First-principles data

Formula, Space group, Case, Method, Volume per atom [A^3/atom]
CdBr2Cl3, "P1, triclinic", no spin, r2SCAN+rVV10, 28.3
Ni9N, "P321, trigonal", -, DFT (r2SCAN), 10.2
TaAgSb2S6, "P21/c, monoclinic", -, r2SCAN+rVV10, 22.5
Sn4InKS10, "C2/m, monoclinic", -, r2SCAN+rVV10, 25.2
ZnMnO2, Cm, -, r2SCAN+U, 12.6
Ti2ZrC, "P-3m1, trigonal", -, DFT (r2SCAN), 15.6
TcTaO4, "I41md, tetragonal", -, hybrid DFT (HSE06), 11.3
InPdMgSb3, "P4/nmm, tetragonal", -, r2SCAN+rVV10, 23.9